First-principles data

Formula	Symmetry	Theory	Volume-normalised absorption cross-section of a small spherical particle in water over 400–700 nm [μm²/μm³]	Volume-normalised absorption cross-section of a small spherical particle in water over 700–1350 nm [μm²/μm³]
Nb13Au3	Pmmm	r²SCAN	12	3.0
La2RhGa2	C2/m	r²SCAN	18	5.4
LaAu$_{4}$Al$_{8}$Si	#99	r²SCAN	15	6.9
Mg$_{5}$NbIr$_{6}$	#71	r²SCAN	14	6.3
LaRhBr	#166	r2SCAN+rVV10	17	1.5
Ca2Pd4AgSb3	P-4m2	r²SCAN	27	8.4
Ni$_{8}$In$_{2}$Sb	#12	r²SCAN	23	5.5
BaMg$_{3}$Ir	#221	r²SCAN	16	14
WGa$_{4}$	#229	r²SCAN	9.2	3.3
TiMnIr$_{2}$	#225	r²SCAN	7.5	3.5
WCo$_{3}$	#139	r²SCAN	6.7	2.8
YPtIn$_{4}$	#63	r²SCAN	12	4.0
Nb6WRh	I4/mmm	r²SCAN	11	3.0
Y$_{3}$Hf$_{3}$Rh$_{9}$Si$_{2}$	#189	r²SCAN	16	4.8
Ti$_{2}$Co$_{2}$Pt$_{2}$ZnAl	#115	r²SCAN	9.0	3.4
Ba$_{2}$Au$_{3}$InGa$_{4}$	#115	r²SCAN	20	5.9